rhombohedral NaLi2BiBr6 (R-3, no. 148), +1.5% biaxial strain in the (0001) plane; PET-MAD-S 1.6+D3(BJ) (machine-learned potential); volume per atom: 28.5 Å3/atom
orthorhombic SnGe2N4 (Imma, no. 74), +1.5% biaxial strain in the (010) plane; HSE06 hybrid DFT; computed minimum direct energy gap: 1.928 eV
Al4Pt2GaGe (P-6m2); HSE06 hybrid DFT (remark: doubtful: it includes the strain energy of another functional's geometry); heat of formation: -0.41 eV/atom
orthorhombic SrCaCuGa (Amm2, no. 38); DFT (PBEsol); average DOS within approximately ±0.2 eV of the Fermi level: 0.812 states/eV per atom; average band velocity magnitude at EF: 3.932 10⁵ m/s; Hill shear modulus: 10.28 GPa; E_VRH: 27.85 GPa; direction-averaged Drude plasma frequency: 4.225 eV; ρ × λ (directional average): 14.43 10⁻¹⁶ Ω m²
rhombohedral Li2TiCl6 (R-3, no. 148); rVV10 (remark: doubtful); electron effective mass m*: 3.39 m0
trigonal Cs2LiScCl6 (P-3m1, no. 164), on the lattice of Cs2LiAlCl6; DFT (PBEsol); computed band gap: 3.88 eV
tetragonal Zr2N (I41/amd, no. 141); mBEEF; average DOS within approximately ±0.2 eV of the Fermi level: 0.401 states/eV per atom
rhombohedral Ba2AuCu2 (R-3m, no. 166); DFT (PBEsol) (remark: doubtful); average DOS within approximately ±0.2 eV of the Fermi level: 0.746 states/eV per atom